Sn3Pt2S10 (space group C2/m), As replacing S (AsS) (site 1 of 5), 1 in 30; r²SCAN+rVV10; ΔE_sub: 2.2 eV
V3B2 (space group P4/mbm), Cd substituting for V (12-fold site), 1 in 18; DFT (PBEsol); ΔE_sub: 3.0 eV
CsVN2 (space group Fd-3m), Ta replacing vanadium (Ta_V), 1 in 8; DFT (PBEsol); ΔE_sub: -0.3 eV
TaIr (space group Pmma), Pt replacing Ir (PtIr) (site 2 of 2), 1 in 12; r2SCAN meta-GGA; ΔE_sub: -0.2 eV
kagome-staircase nickel orthovanadate, Zn replacing vanadium (Zn_V), 1 in 4; vdW-DF-cx (remark: doubtful: it includes the strain energy of another functional's geometry); ΔE_sub: 5.4 eV
YAuBi2 (space group P4/mmm), Pb replacing Bi (PbBi), 1 in 16; r2SCAN meta-GGA (remark: doubtful: the cells may differ in a second way, such as a distortion that only some of them made, so their differences needn't come from the stated change); ΔE_sub: -0.1 eV
SrCa2LaIr (space group P2/m), Pt replacing Ir (PtIr), 1 in 6; SevenNet-0 (machine-learned potential); ΔE_sub: -1.1 eV
HfTiTe4 (space group P-3m1), I substituting for Te (site 2 of 4), 1 in 24; rev-vdW-DF2; ΔE_sub: -0.5 eV
RbHgSbSe3 (space group P21/c), Al replacing Hg (AlHg), 1 in 4; r2SCAN meta-GGA (remark: doubtful: the k-mesh, or the interpolation on it, may be too coarse); ΔE_sub: -1.1 eV
tetragonal molybdenum digermanide, Sn replacing Ge (SnGe), 1 in 18; DFT-LDA (remark: doubtful: it includes the strain energy of another functional's geometry); ΔE_sub: 0.8 eV
NbPd2 (space group Immm), Bi replacing Nb (BiNb), 1 in 9; r2SCAN meta-GGA; ΔE_sub: 1.6 eV
ScAuAl (space group P-62c), Pd replacing Au (PdAu) (next to 6 Al and 3 Sc), 1 in 12; DFT-LDA (remark: doubtful: it includes the strain energy of another functional's geometry); ΔE_sub: -0.5 eV
D024 TiPd3, Sb replacing Ti (SbTi) (site 2 of 2), 1 in 12; r2SCAN meta-GGA; ΔE_sub: 1.3 eV
AlAs (space group P42/mnm), Se substituting for As, 1 in 16; PET-MAD-S 1.6 (machine-learned potential); ΔE_sub: -0.5 eV
SnS (space group P21/m), Te substituting for S, 1 in 16; DFT-LDA (remark: doubtful: it includes the strain energy of another functional's geometry); ΔE_sub: 1.1 eV
Cd5Zn3S7Se (space group P3m1), Cl replacing S (ClS) (site 5 of 7), 1 in 21; DFT-LDA (remark: doubtful: it includes the strain energy of another functional's geometry); ΔE_sub: 0.9 eV
SrYAgSe3 (space group Cmcm), S replacing Se (SSe) (5-fold site), 1 in 18; r²SCAN+D3(BJ)-ATM+SOC (remark: doubtful: it includes the strain energy of another functional's geometry); ΔE_sub: -0.3 eV
YCuSi (space group P4/nmm), Ga substituting for Si, 1 in 8; r2SCAN meta-GGA; ΔE_sub: 0.4 eV
Sc5AgSe8 (space group I-4m2), Al replacing Sc (AlSc) (4-fold site), 1 in 10; HSE06 hybrid DFT (remark: doubtful: it includes the strain energy of another functional's geometry); ΔE_sub: 2.0 eV
Mo3ReS4Se4 (space group Imm2), W replacing Mo (WMo) (next to 4 S and 2 Se), 1 in 6; SevenNet-l3i5 (machine-learned potential) (remark: doubtful: it includes the strain energy of another functional's geometry); ΔE_sub: 0.3 eV
Cs2PbZn2S4 (space group C2/m), Te replacing S (TeS) (3-fold site), 1 in 12; r2SCAN meta-GGA; ΔE_sub: 0.7 eV
La2Pd4GaAs3 (space group C222), Ag replacing Pd (AgPd) (site 3 of 3), 1 in 12; r2SCAN meta-GGA; ΔE_sub: 1.4 eV
FeMnAl2 (space group P4/mmm), Ru replacing Fe (RuFe), 1 in 8; DFT (PBEsol); ΔE_sub: -0.4 eV
Ba3SiO5 (space group I4/mcm), Mo substituting for Si, 1 in 4; r²SCAN+D3(BJ)-ATM; ΔE_sub: 5.6 eV
Ba2V3O9 (space group P21), Sr replacing Ba (Sr_Ba) (10-fold site), 1 in 4; r2SCAN meta-GGA; ΔE_sub: 0.1 eV
Al2PAs (space group R3), Ge replacing P (GeP) (site 1 of 2), 1 in 8; r2SCAN meta-GGA; ΔE_sub: 1.9 eV
SrPdAg4 (space group F-43m), Y substituting for Sr, 1 in 4; DFT (PBEsol); ΔE_sub: -0.8 eV
Co3Si (space group Fm-3m), Ge replacing Si (GeSi), 1 in 8; DFT (PBEsol); ΔE_sub: 0.9 eV
Ca4IrO6 (space group R-3c), La substituting for Ca (8-fold site), 1 in 16; DFT (PBEsol); ΔE_sub: -1.7 eV
Zr5Sn3Si (space group P63/mcm), Ga replacing Si (GaSi), 1 in 4; DFT (PBEsol); ΔE_sub: 0.5 eV
Hf7TiC8 (space group C2/m), Nb replacing Hf (NbHf) (site 4 of 4), 1 in 14; SevenNet-0 (machine-learned potential); ΔE_sub: 0.6 eV
Zr2BiAs (space group P63/mmc), In replacing Bi (InBi), 1 in 8; SevenNet-l3i5 (machine-learned potential); ΔE_sub: 1.0 eV